First-principles data

compound, space group, theory, result
hexagonal NbTe2, "P6_3/mmc, No. 194", r2SCAN+rVV10, electronic density of states N(E_F) with SO coupling 0.36 per eV per atom
La2CoZn16, R3m, r2SCAN, La 5d PDOS per atom integrated over occupied states 3.3; occupied La 5d band center relative to the Fermi level -2.00 eV; La 4f PDOS per atom integrated over occupied states 0.2; occupied La 4f band center relative to the Fermi level -1.53 eV; Co 3d PDOS per atom integrated over occupied states 7.9; occupied Co 3d band center relative to the Fermi level -1.98 eV
In5Ga2Sn4, C2/m, r2SCAN, DOS at E_F 0.42 per eV per atom
MgNi4CoO8, P-1, r2SCAN+U shifted to the HSE06 gap, computed onset energy in excess of the band gap E_g 0.44 eV; photon energy hν at the 10 per micron onset of direct absorption 2.89 eV; absorption coefficient at 589 nm from direct transitions 0.00 per μm; ideal solar cell efficiency for a 0.5 μm thick absorber with direct absorption only 9.3 %
cubic Mg3TiIr2, "Fd-3m, No. 227", r2SCAN, average QTAIM charge of Mg 1.50 e; average QTAIM charge of Ti 1.45 e; average QTAIM charge of Ir -2.98 e
Hf3NbRu4, Pmmm, r2SCAN, resistivity–mean free path product along the worst axis 27.7 ×10⁻¹⁶ Ω m²
tetragonal MnAl3, "P4_2/mnm, No. 136", r2SCAN, magnetization M 0.00 μ_B/atom
Y3Mg4Pd4, Immm, r2SCAN, Y 4d PDOS per atom integrated over occupied states 2.1; occupied Y 4d band center relative to the Fermi level -2.16 eV; Pd 4d PDOS per atom integrated over occupied states 9.5; occupied Pd 4d band center relative to the Fermi level -3.39 eV
monoclinic Y2Ru2Al, "C2/c, No. 15", r2SCAN, computed bandgap energy 0.00 eV
cubic YAgZnIn, "F-43m, No. 216", r2SCAN, bulk modulus B 80 GPa
rhombohedral Mn2IBrCl2, "R3m, No. 160", HSE06, computed bandgap energy 2.98 eV
triclinic AgCrTiS4, "P1, No. 1", r2SCAN, distance between the nearest titanium and sulfur atoms 2.32 Å; distance between the nearest silver and sulfur atoms 2.38 Å; distance between the nearest chromium and sulfur atoms 2.39 Å
monoclinic Cs3MoBr7, "Cm, No. 8", r2SCAN+U+rVV10, local magnetic moment on Mo 1.67 Bohr magnetons
MoBrCl3, P-1, r2SCAN+U+rVV10 shifted to the HSE06 gap, computed onset energy in excess of the band gap E_g 0.20 eV; photon energy hν at the 10 per micron onset of direct absorption 2.15 eV; absorption coefficient at 589 nm from direct transitions 7.6 per μm; ideal solar cell efficiency for a 0.5 μm thick absorber with direct absorption only 24.3 %
orthorhombic La2TiVN5, "Cmc2_1, No. 36", r2SCAN, effective mass of electrons 0.74 m₀
Pt8Si, I4/mmm, r2SCAN, mean Bader basin volume V_Bader of Pt 15.5 Å^3; mean Bader basin volume V_Bader of Si 10.0 Å^3